Calculated properties

Task: estimate the r2SCAN+rVV10 result for the (100) surface of tetragonal ordered Sr0.5Ca0.5BeO2 (I-4, no. 82) (remark: perhaps lowered by a distortion).
Answer: specific surface energy 0.87 J/m²

Task: estimate the r²SCAN result for FeCo4Pt4 (C2/m).
Answer: modulus of rigidity (G) 85 GPa and elastic modulus (E) 225 GPa

Q: What does GGA-PBEsol give for tetragonal Nb3HfGe4Sb3Te (P4mm, no. 99)?
A: The total magnetic moment per atom is 0.00 μ_B/atom.

Q: What does DD-r2SCANH with spin-orbit coupling give for rhombohedral SnZnLiSbO6 (R3, no. 146)?
A: The calculated bandgap is 4.62 eV.

Task: estimate the r2SCAN+rVV10 result for BaHf2SnS6 (P21/m).
Answer: heat of formation -1.70 eV atom⁻¹

Task: estimate the r2SCAN+U result for Ni8Nb15MoO48 (P1).
Answer: modulus of rigidity (G) 76 GPa and elastic modulus (E) 199 GPa

Q: What does r2SCAN+rVV10 give for orthorhombic SnAg2SeS2 (Cmc2_1, no. 36)?
A: The density ρ is 5.26 g/cm³, the energy relative to competing phases is 40 meV/atom and the atomization energy per atom is 3.39 eV atom⁻¹.

Q: What does r²SCAN give for Ta2NiCuAl2 (C2/m) (remark: the magnetic order is undecided)?
A: The total magnetic moment per atom is 0.07 μ_B/atom.

Task: estimate the an optimally tuned hybrid (PBE-based, with a spin-orbit correction) result for InAl3Sb4 (Pmn21).
Answer: calculated E_g^dir − E_g (optimally tuned hybrid) 0.00 eV

Q: What does r²SCAN give for tetragonal TlPr7V4O32As4 (I-42m, no. 121)?
A: The heat of formation is -2.70 eV atom⁻¹.

Q: What does HSE06 give for tetragonal Al3MgCu2PS5 (P-4, no. 81) (carriers: both)?
A: The m_e* (HSE06, lightest direction) is 0.34 m_e, the HSE06 conduction-band effective mass in the heavy-mass direction is 3.28 m_e, the assured electron density-of-states effective mass (HSE06) is 0.59 m_e, the HSE06 Fermi surface complexity factor for electrons is 1.3, the assured HSE06 conduction-band complexity factor is 1.3 and the smallest HSE06-calculated vertical energy difference between the electron band and the next band near the CB edge is 0.13 eV.

Task: estimate the r²SCAN result for rhombohedral Al2Ag2Ta2C (R-3m, no. 166).
Answer: density ρ 9.77 g/cm³, energy relative to competing phases 87 meV/atom, atomization energy per atom 5.51 eV atom⁻¹ and density of states at the Fermi level 0.26 per eV per atom